Simulation summary

NaLiTaNbO$_6$ (R3, rhombohedral) by r2SCAN+rVV10 (remark: doubtful: it includes the strain energy of another functional's geometry) → energy of mixing from NaLiNb2O6 and NaLiTa2O6 in the R3 structure 0.568 meV/atom